{"formula": "TiSi2", "sg": "Cmcm", "case": "O trapped at a vacancy of Ti, O next to 3 Si", "xc": "r2SCAN+rVV10 on rescaled r2SCAN geometries", "remark": "not checked against measurements", "binding energy of interstitial oxygen to the vacancy excluding ZPE (positive for attraction) [eV]": 1.05, "energy released when the vacancy captures an interstitial O atom (positive if exothermic, with r²SCAN zero-point correction) [eV]": 1.06}
{"formula": "ruthenium monosilicide", "sg": "Pm-3m", "case": "one O atom captured by the Ru monovacancy, O next to 2 Si and 1 Ru", "xc": "r²SCAN", "remark": "not checked against measurements", "binding energy of interstitial oxygen to the vacancy excluding ZPE (positive for attraction) [eV]": 2.47, "interstitial O–vacancy binding energy including zero-point energy (positive = attractive) [eV]": 2.46}
{"formula": "Pd", "sg": "Fm-3m", "case": "O trapped at a vacancy, O next to 3 Pd", "xc": "RPBE on rescaled r2SCAN geometries", "remark": "not checked against measurements; run without spin, though r2SCAN would give the crystal moments", "binding energy of interstitial oxygen to the vacancy excluding ZPE (positive for attraction) [eV]": 0.76, "energy released when the vacancy captures an interstitial O atom (positive if exothermic, with r²SCAN zero-point correction) [eV]": 0.78}
{"formula": "Ni2Al3", "sg": "P-3m1", "case": "one O atom captured by the Al monovacancy, the lowest of the inequivalent Al sites, O next to 3 Al, one Ni atom moved from its own site to a site of Al", "xc": "PBEsol on rescaled r2SCAN geometries", "remark": "not checked against measurements; includes the vacancy's move to another kind of site", "binding energy of interstitial oxygen to the vacancy excluding ZPE (positive for attraction) [eV]": 0.83, "energy released when the vacancy captures an interstitial O atom (positive if exothermic, with r²SCAN zero-point correction) [eV]": 0.83}
{"formula": "V", "sg": "Im-3m", "case": "O trapped at a vacancy, O next to 5 V", "xc": "r²SCAN", "remark": "not checked against measurements; run without spin, though r2SCAN would give the crystal moments", "binding energy of interstitial oxygen to the vacancy excluding ZPE (positive for attraction) [eV]": 0.37, "interstitial O–vacancy binding energy including zero-point energy (positive = attractive) [eV]": 0.38}
{"formula": "hafnium mononitride", "sg": "Fm-3m", "case": "one O atom captured by the Hf monovacancy, O next to 3 Hf and 4 N", "xc": "PBEsol on rescaled r2SCAN geometries", "remark": "not checked against measurements; a site further from the vacancy may bind it more", "binding energy of interstitial oxygen to the vacancy excluding ZPE (positive for attraction) [eV]": 0.16, "energy released when the vacancy captures an interstitial O atom (positive if exothermic, with r²SCAN zero-point correction) [eV]": 0.18}
{"formula": "Ni2Si", "sg": "Pnma", "case": "O trapped at a vacancy of Si, O next to 1 Si and 4 Ni", "xc": "r2SCAN+rVV10 on rescaled r2SCAN geometries", "remark": "not checked against measurements", "binding energy of interstitial oxygen to the vacancy excluding ZPE (positive for attraction) [eV]": 0.76, "energy released when the vacancy captures an interstitial O atom (positive if exothermic, with r²SCAN zero-point correction) [eV]": 0.74}
{"formula": "iridium", "sg": "Fm-3m", "case": "one oxygen atom captured by a single vacancy, O next to 3 Ir", "xc": "PBEsol on rescaled r2SCAN geometries", "remark": "not checked against measurements", "binding energy of interstitial oxygen to the vacancy excluding ZPE (positive for attraction) [eV]": 2.24, "energy released when the vacancy captures an interstitial O atom (positive if exothermic, with r²SCAN zero-point correction) [eV]": 2.27}